Calculated properties

monoclinic Sr₂Ni₃O₈ (C2/m) | r2SCAN+U | ρ_calc: 5.10 g cm⁻³
cubic Ni₂GaO₄ (Fd3̄m) | r2SCAN | formation energy per atom: -1.48 eV/atom